Calculated properties

## NaBiZr₂O₆ (C2/m)
DFT (PBE) results
CBM effective mass: 1.54 m0

## SnGeO4 (Cmmm), (010) surface, 13.1 Å film
RPBE results
VBM depth below vacuum: 7.27 eV

## SrRuO₃ (Cmcm)
r2SCAN meta-GGA results
electronic density of states near the Fermi level (within about 0.4 eV): 0.608 states/eV per atom

## NiSe₂ (Pa3̄), P(Se) center, site fraction 1/16
DFT (PBEsol) results
electronic density of states near the Fermi level (within about 0.4 eV): 0.591 states/eV per atom

## MgCd₂C₃N₆ (C2/m)
r2SCAN meta-GGA results
shortest nearest-neighbor distance: 1.229 Å

## SnSi₂ (112̄0) (P3m1), d_slab = 6.2 Å, hydrogen termination
DFT (PBEsol) results
γ (relative to bulk and molecular H₂): 0.178 J m⁻²

## ordered GeS₀.₅Se₀.₅ (Pmn2₁), Al(Ge) center (next to 3 S), site fraction 1/16
rev-vdW-DF2 results
substitution energy: -0.11 eV

## ordered Ta₀.₂₅Nb₀.₇₅ (110) (Fm3̄m), 4.7 Å thick film
DFT (PBEsol) results
remark: doubtful: it includes the strain energy of another functional's geometry
surface energy σ: 2.40 J m⁻²